Calculated properties

According to r²SCAN ΔSCF on r²SCAN+rVV10 geometries, a surface Hf atom (bonded to 4 O and 2 F, and to F of the adsorbate; 1.0 Å below the adsorbate-free surface's top heavy atom) beside intact adsorbed SiF4 on fluorinated m-HfO₂(001) with 7.6 bridging F/nm² (coverage 0.95 × 10¹⁴ cm⁻²) (remark: its lab check passed, but had no case like this; one of several forms of this termination; the surface is metastable, as it has a lower form; its calibration, in a metal, may not carry over; at best metastable, as a reacted form is lower; less sure for a transition metal in a compound) has an EB(Hf 4f7/2) (adsorbate-free surface E_vac = 0, calibrated to one experimental line) of 23.44 eV.